r2SCAN on HSE06 geometries predicts that As on N's site in β-Si3N4 (P63/m) (charge -3, spin 1/2, on the N site with 3 Si at a mean 1.74 Å, about C1 symmetry) (remark: this charge is never the stable one) has a net unpaired spin on all arsenic atoms combined of 0.24 electrons, a net unpaired spin on all nitrogen atoms combined of 0.27 electrons and a net unpaired spin on all silicon atoms combined of 0.50 electrons.
r2SCAN+rVV10 gives acetic acid adsorbed on Co(0001), with a full layer of H in fcc hollows (non-dissociative adsorption, θ = 1.19 nm⁻²) a nearest nonbonded approach of adsorbate O to surface Co of 3.36 Å, a largest change in d(C–H) from the free to the adsorbed molecule of 0.006 Å, a largest change in d(C–O) from the free to the adsorbed molecule of 0.004 Å and a largest change in d(O–H) from the free to the adsorbed molecule of 0.002 Å.
LAK on r2SCAN geometries predicts that a Zn atom (bonded to 4 O; 3.15 Å from the defect) at interstitial H (charge +1; as a hydroxyl; nearest metals Zn at 2.5 Å, Zn at 2.5 Å, Zn at 2.5 Å, In at 2.6 Å and Zn at 3.1 Å) in In-Ga-Zn oxide (amorphous, 1:3:6 metal atomic ratio) (remark: such values missed their lab check; a learned potential made the glass) has a ⁶⁷Zn C_Q of -16.9 MHz.
ωB97M-V/SMD//B3LYP-D4 with no outer waters gives aqueous [Mn(HO2)2(H2O2)(OH)(H2O)2] (octahedral, quintet, ligand bound by 2 O and 1 OH, protonated at O ×3 and coordinated O; ligand, in any protonation state: peroxide) an E_HOMO of -9.423 eV, a lowest unoccupied molecular orbital (LUMO) energy (state may be diffuse) of -0.311 eV, a solvation free energy (continuum model) of -179.8 kJ mol⁻¹ and a total dipole moment of 11.47 D.
ωB97X-D3(BJ) predicts that gaseous CFClBr2⁻ (doublet, anion of: dibromochlorofluoromethane) has a C–F separation of 1.342 Å, a C–Cl separation of 1.770 Å, a minimum C–Br distance between central atom and ligand of 1.958 Å, a longest center-to-ligand C–Br distance of 2.613 Å, a Br–C–Br angle of 114 deg and a θ_min(Br–C–Cl) of 110 deg.
r²SCAN predicts that a Zn atom (bonded to 4 O; 2.40 Å from the defect) at interstitial H (charge -1; as a hydroxyl; nearest metals Zn at 2.4 Å, In at 2.6 Å, In at 2.8 Å, In at 2.9 Å and In at 3.1 Å) in In-Ga-Zn oxide (amorphous, 5:1:6 metal atomic ratio) (remark: not checked against measurements; a learned potential made the glass; metals trap two of the electrons, and in HSE06 such forms are almost never as stable as charge +1; includes a lasting rearrangement of the glass; without the cell's charged background, about 0.2 eV higher per unit of positive charge; with the core hole its sign may differ) has a Zn 1s binding energy shift in the initial-state approximation, relative to the Zn mean in the pristine film of 0.20 eV and an initial-state ΔBE(Zn 1s) vs. the same atom without the defect of 0.03 eV.
r2SCAN on r2SCAN+rVV10 geometries predicts that intact adsorbed MeOH on Si(100)-(2×1) slab with one OH at the same end of every dimer in a row and one H at the opposite end (areal coverage of 0.85 per square nanometer) has an adsorbate-induced VL shift vs. the surface before adsorption of 0.16 eV.
PBEsol on rescaled r2SCAN geometries predicts that a freestanding (001) thin film (t = 1.67 nm) of nickel monosilicide (NiSi) (Pnma) (24 atomic planes, Si termination top and bottom, bulk-truncated d12(Si–Ni) = 0.59 Å, 300 K, I ∥ [010]) (remark: not checked against measurements; a slightly lower magnetic state may exist) has a ballistic electrical conductance per unit width with a rigid -0.2 eV shift of the Fermi level of 10.3 G₀/nm, a ballistic electrical conductance per unit width with a rigid -0.1 eV shift of the Fermi level of 10.7 G₀/nm, a ballistic electrical conductance per unit width with a rigid +0.1 eV shift of the Fermi level of 11.5 G₀/nm and a ballistic electrical conductance per unit width with a rigid +0.2 eV shift of the Fermi level of 11.1 G₀/nm.